Task: estimate the AM05 result for tetragonal SrC2 (I4/mmm) (remark: doubtful: it includes the strain energy of another functional's geometry).
Answer: relative energy E_rel vs. the P1̄ (form 1) polymorph 2.740 meV/atom